First-principles data

We ran G0W0 with the Bethe-Salpeter equation (from r²SCAN) on Cs2AgInCl6 double perovskite (Fm-3m) and found that its computed binding energy of the exciton that the optical gap counts is 0.31 eV.
We ran the Wannier-Mott model (on r²SCAN's masses and permittivity) on rhombohedral AgScSeS (R3m) (remark: by the Wannier-Mott model) and found that its computed binding energy of the exciton that the optical gap counts is 0.06 eV.